DFT results

DFT-r2SCAN predicts that Ti3CN2 in P-3m1, trigonal has a ρ(300 K) for 8 nm × 8 nm wire from r2SCAN of 26.8 μΩ-cm.
DFT-r2SCAN gives SrC6F in P63/mmc a ρ(300 K) for 8 nm × 8 nm wire from r2SCAN of 14.0 μΩ-cm.
DFT-r2SCAN gives ZnAl6Si2 in C2/m a ρ(300 K) for 8 nm × 8 nm wire from r2SCAN of 14.7 μΩ-cm.
DFT-r2SCAN predicts that YSc2P2S in Immm, orthorhombic has a ρ(300 K) for 8 nm × 8 nm wire from r2SCAN of 27.5 μΩ-cm.